First-principles data

## MnMoBr6 (P312)
r2SCAN+U+rVV10 results
volume: 28 A^3/atom

## Zr6CuAl (Fm-3m)
DFT (PBEsol) results
volume: 20 A^3/atom